Computed values

PBEsol on HSE06 geometries predicts that Hf on In's site next to a vacancy of Zn in InGaZnO4 in P2/m (Ga and Zn ordered in rows, charge 0, spin 1/2, on the In site with 6 O at a mean 2.19 Å, about C1 symmetry, nucleus: Ga with 5 O at 1.87 to 2.18 Å, 1.89 Å from the atom with the most spin) (remark: this charge is never the stable one) has a ⁶⁹Ga quadrupolar coupling constant C_Q of -7.60 MHz and a spin density integrated over the atom's Voronoi cell of -0.006 electrons.

DD-PBE0 on HSE06 geometries predicts that substitutional magnesium on the gallium site in monoclinic gallium(III) oxide (charge 0, spin 1/2, on the Ga site with 6 O at a mean 2.00 Å, about C1 symmetry, nucleus: Ga with 6 O at 1.93 to 2.09 Å, 2.09 Å from the atom with the most spin) has a ⁶⁹Ga quadrupolar coupling constant C_Q of 20.1 MHz and a spin density integrated over the atom's Voronoi cell of -0.006 electrons.

DD-PBE0 on HSE06 geometries predicts that a complex of substitutional boron on the gallium site and interstitial nitrogen in hexagonal gallium nitride (charge 0, spin 1/2, about Cs symmetry, nucleus: Ga with 4 N at 1.94 to 1.97 Å, 4.28 Å from the atom with the most spin, mean of 2 alike) has a ⁶⁹Ga quadrupolar coupling constant C_Q of 5.24 MHz and a spin density integrated over the atom's Voronoi cell of 0.003 electrons.